Calculated properties

periclase (MgO), H interstitial adjacent to a Sc-on-Mg substitution (H_i–Sc_Mg), charge +1, spin 1/2, about C3v symmetry, nucleus: Mg with 6 O at 2.06 to 2.14 Å, 3.62 Å from the atom with the most spin, mean of 6 alike by PBEsol on HSE06 geometries (remark: this charge is never the stable one) => quadrupole coupling eQVzz/h of ²⁵Mg -1.72 MHz, net spin on the atom (in its Voronoi cell) 0.003 electrons
theta-Al2O3, H interstitial adjacent to a Mg-on-Al substitution (H_i–Mg_Al), charge +1, spin 1/2, on the Al site with 6 O at a mean 1.93 Å, about C1 symmetry, nucleus: Mg with 6 O at 1.94 to 2.17 Å, part of the defect, 2.11 Å from the atom with the most spin by HSE06 hybrid DFT (remark: HSE06, which gave the structure, may spread the hole too far) => quadrupole coupling eQVzz/h of ²⁵Mg -11.1 MHz, field-gradient asymmetry η 0.63, net spin on the atom (in its Voronoi cell) -0.004 electrons, net s spin on the atom (in its PAW sphere) -0.001 electrons, net p spin on the atom (in its PAW sphere) -0.001 electrons